{"formula": "bimolecular gas-phase exchange MoO2Cl2 + Al(C2H5)3 → MoO2(C2H5)Cl + Al(C2H5)2Cl", "xc": "PBE0-D3(BJ)//ωB97X-D3(BJ)", "remark": "not checked against measurements", "reaction enthalpy at 298 K [kJ/mol]": -66.4}
{"formula": "gas-phase reaction Pt(CH3)2(CO)2 → Pt(CH3)2(CO) + CO", "xc": "ωB97M-V//PBE0-D3(BJ)", "remark": "not checked against measurements", "reaction enthalpy at 298 K [kJ/mol]": 135.8}
{"formula": "the gas-phase reaction GeCl3(O2CH) → GeHCl3 + CO2", "xc": "PBE0-D3(BJ)", "remark": "not checked against measurements", "reaction enthalpy at 298 K [kJ/mol]": -2.9, "reaction entropy at 298 K and 1 bar [J/(mol K)]": 139}
{"formula": "gas-phase reaction AlH2(N(CH3)2) → AlH2 + N(CH3)2", "xc": "PBE0-D3(BJ)", "remark": "not checked against measurements", "reaction enthalpy at 298 K [kJ/mol]": 378.1, "reaction entropy at 298 K and 1 bar [J/(mol K)]": 180}
{"formula": "gas-phase reaction Lu(NEtMe)3 → Lu(NHMe)(NEtMe)2 + C2H4", "xc": "PBE0-D3(BJ)", "remark": "not checked against measurements", "reaction enthalpy at 298 K [kJ/mol]": 99.8, "reaction entropy at 298 K and 1 bar [J/(mol K)]": 183}
{"formula": "the gas-phase reaction Si(CH3)3(N(CH3)2) → Si(CH2)(CH3)(N(CH3)2) + CH4", "xc": "ωB97M(2)//PBE0-D3(BJ)", "remark": "not checked against measurements", "reaction enthalpy at 298 K [kJ/mol]": 199.6}
{"formula": "gas-phase reaction Si(nBu)(NMe2)3 → SiH(NMe2)3 + C4H8", "case": "C4H8: 1-butene", "xc": "ωB97M-V//PBE0-D3(BJ)", "remark": "not checked against measurements", "reaction enthalpy at 298 K [kJ/mol]": 122.7, "Gibbs energy of reaction at 298 K and 1 bar [kJ/mol]": 69, "Gibbs energy of reaction at 500 K and 1 bar [kJ/mol]": 31, "Gibbs energy of reaction at 700 K and 1 bar [kJ/mol]": -8}
{"formula": "gas-phase reaction TeBr2 + H2O → TeBr(OH) + HBr", "xc": "r2SCAN-D4//PBE0-D3(BJ)", "remark": "not checked against measurements", "reaction enthalpy at 298 K [kJ/mol]": 66.7}
{"formula": "gas-phase reaction Sb(OtBu)3 + NH3 → Sb(NH2)(OtBu)2 + tBuOH", "xc": "PBE0-D3(BJ)", "remark": "not checked against measurements", "reaction enthalpy at 298 K [kJ/mol]": 33.4, "reaction entropy at 298 K and 1 bar [J/(mol K)]": 41}
{"formula": "gas-phase reaction RuO4 + Si(CH3)(OSiH3)3 → RuO3(OSi(OSiH3)3)(CH3)", "case": "second reactant: a molecular model of a methyl; surface modeled: a low-k organosilicate", "xc": "r2SCAN-D4//ωB97X-D3(BJ)", "remark": "not checked against measurements; a species has a lower, rearranged form", "reaction enthalpy at 298 K [kJ/mol]": -10.7}
{"formula": "gas-phase reaction CH3CCCCH → CH2CCCCH + H", "xc": "RPBE//PBE0-D3(BJ)", "reaction enthalpy at 298 K [kJ/mol]": 327.5}
{"formula": "gas-phase reaction RhCl(cod) + H2 → RhH(cod) + HCl", "case": "cod: 1,5-cyclooctadiene", "xc": "CCSD(T)//PBE0-D3(BJ)", "remark": "not checked against measurements", "reaction enthalpy at 298 K [kJ/mol]": 128.3}